We ran r2SCAN on a phosphorus substitutional on carbon (next to 3 Nb and 3 Zr) in trigonal ZrNb₃Al₂C₂ [P3m1, trigonal] (1 in 8) and found that its cell parameter a is 3.187 Å, its length of lattice vector c is 14.12 Å, its average nearest-neighbor distance at the 6-coordinate dopant site is 2.374 Å and its relative variation of the volume per atom is 2.442 %.

We ran r2SCAN on a nitrogen substitutional on oxygen (next to 4 In) in hexagonal ordered In₁.₅Al₀.₅O₃ [P6̄m2, hexagonal] (1 in 18) and found that its cell parameter a is 3.424 Å, its length of lattice vector c is 12.10 Å, its average nearest-neighbor distance at the 4-coordinate dopant site is 2.244 Å and its relative variation of the volume per atom is 0.652 %.

When a tin substitutional on aluminum (next to 6 Al and 6 Cu) in rhombohedral Cu₃Al₄ [R3̄m, rhombohedral] (6.25% Sn) is calculated with r2SCAN, the cell parameter a is 2.816 Å, the length of lattice vector c is 43.09 Å, the average nearest-neighbor distance at the 12-coordinate dopant site is 2.763 Å and the relative variation of the volume per atom is 2.592 %.

When a selenium substitutional on chlorine in cubic rubidium hexachlorotechnetate [Fm3̄m, cubic] (1 in 24) is calculated with r2SCAN, the cell parameter a is 9.931 Å, the average distance from the dopant site to its nearest neighbor is 2.212 Å and the relative variation of the volume per atom is 0.684 %.

When an iridium substitutional on rhodium (9-fold site) in hexagonal ZrRhSn [P6̄2c, hexagonal] (1 in 12) is calculated with r2SCAN, the cell parameter a is 7.348 Å, the length of lattice vector c is 7.322 Å, the average nearest-neighbor distance at the 9-coordinate dopant site is 2.774 Å and the relative variation of the volume per atom is 0.221 %.

When monoclinic Be₂Cu₄Sn₂PS₇ [Cm, monoclinic] (far pair) is calculated with r2SCAN, the cell parameter a is 22.87 Å, the b-axis length is 7.317 Å, the length of lattice vector c is 7.432 Å and the minimum distance between the two phosphorus atoms is 5.215 Å.

When triclinic Y₈GaAl₂ [P1̄, triclinic] is calculated with r2SCAN, the cell parameter a is 5.048 Å, the b-axis length is 6.720 Å and the length of lattice vector c is 9.764 Å.

We ran PBEsol on a nitrogen substitutional on oxygen in cubic plutonia [Fm3̄m, cubic] (1 in 16) and found that its cell parameter a is 5.303 Å, its average nearest-neighbor distance at the 4-coordinate dopant site is 2.265 Å and its relative variation of the volume per atom is -0.679 %.